Computed values

When Zn5OTe4 [I-4, No. 82] is calculated with evGW0@r2SCAN, the onset of strong absorption (10 per μm) is 2.730 eV, the reflectance at 589 nm is 25.79 %, the refractive index at 589 nm is 3.054, the extinction coefficient at 589 nm is 0.162, the refractive index at 193 nm is 2.005 and the extinction coefficient at 193 nm is 2.330.

When Zr3Pt4As4 [I-42m] is calculated with DFT (LDA), the calculated band gap is 0.3 eV.